Computed values

Task: estimate the r2SCAN+rVV10 result for the reaction W-O + NH3 → W-NH2 + H-O of one molecule with one W-O bond in amorphous WO3 (at one 1.69 Å bond picked as typical, with the attacked W bonded to 6 O, and the leaving O to 1 W, with the molecule beside it, before it reacts) (remark: a learned potential made the glass; other bonds change too; its cells are open ones, with large voids).
Answer: q_Bader(attacked W) 2.98 e, Bader charge on the leaving O atom -0.85 e, QTAIM charge of the molecule's N atom -1.25 e and QTAIM charge of the transferred H atom 0.52 e

Task: estimate the r2SCAN ΔSCF on r2SCAN+rVV10 geometries result for a Cl atom (bonded to Cl) of intact adsorbed Cl2 on bare GaAs(110) (coverage 0.74 per nm²) (remark: its lab check passed, but had no case like this; at best metastable, as a reacted form is lower; less sure, as electrons probably drifted into a level that the hole pulls down).
Answer: Cl 2p3/2 binding energy (referenced to the vacuum level of the adsorbate-free surface, calibrated to one measured line) 201.54 eV

Q: What does hybrid DFT (HSE06) give for Fe incorporated on the Zr sublattice (Fe_{Zr}) in m-zirconia (net magnetization 5 μB (q = +1), 4 μB (q = 0)) (remark: the spin is unsure; such values missed their lab check)?
A: The effective phonon energy at charge +1, +1/0 configuration coordinate is 32 meV, the lattice relaxation energy in charge state 0, starting from the relaxed structure of charge state +1 is 1.30 eV, the dimensionless Huang–Rhys coupling constant S for the defect relaxing in charge state 0 from its charge +1 geometry is 33, the effective phonon energy at charge 0, +1/0 configuration coordinate is 34 meV and the photoluminescence linewidth at 0 K for recombination of a conduction-band electron with the defect in charge state +1 is 0.56 eV.

Task: estimate the hybrid DFT (HSE06) result for Sc incorporated on the Hf sublattice (Sc_{Hf}) in hafnium silicate (I4₁/amd, #141) (net magnetization 1 μB (q = 0), 0 μB (q = -1)) (remark: the same atoms are lower as another defect).
Answer: mass-weighted structural difference ΔQ = (Σ mi ΔR_i²)^½ between charge states 0 and -1 2.81 amu^½ Å and maximum displacement of any atom between the q = 0 and q = -1 geometries 0.28 Å